{"formula": "AgBa2B2S6", "sg": "C2/m", "xc": "DFT (r2SCAN)", "formation enthalpy [eV atom⁻¹]": -1.21}
{"formula": "CBrN", "sg": "Pmmn", "case": "under an applied pressure of 1.5 GPa", "xc": "r2SCAN+D3(BJ)", "remark": "doubtful", "harmonic mean of the directional hole effective masses [m_e]": 1.484}